Computed values

Q: What does rev-vdW-DF2 give for Mg3ZnSe4 in R-3m?
A: The calculated band-gap energy is 0.68 eV.

Task: estimate the Tersoff (force field) result for O1 Zn1 in F-43m, cubic (ε_biax = -1.5% in the (110) plane).
Answer: frequency of the lowest Γ-point optical mode (negative values denote imaginary frequencies) 636.1 cm⁻¹